First-principles data

Formula, System, Functional, "min. O-Mo interatomic distance, d_min [Å]", Bader charge of the O solute [e], O solute Voronoi volume [Å3]
"interstitial oxygen impurity at the Σ17 asymmetric grain boundary (1 -5 5)/(-7 -1 1) in body-centred cubic molybdenum, misorientation angle 61.9°", "site ranked 26 of 60 from the most stable by a learned potential, 0.71 solute atoms per nm²", r²SCAN, 2.08, -1.28, 10.6